Simulation summary

With LAK on r2SCAN geometries, we obtain for an O atom (bonded to 3 In and 1 Zn; 3.29 Å from the defect) at an O vacancy (charge +2; the missing O was bonded to 3 In and 1 Zn; nearest metals In at 2.3 Å, In at 2.7 Å, Zn at 2.7 Å, In at 2.8 Å and In at 3.4 Å) in amorphous In-Ga-Zn oxide (In:Ga:Zn = 5:1:3) (remark: such values missed their lab check; a learned potential made the glass; includes a lasting rearrangement of the glass) a ¹⁷O quadrupolar coupling constant C_Q of -1.60 MHz.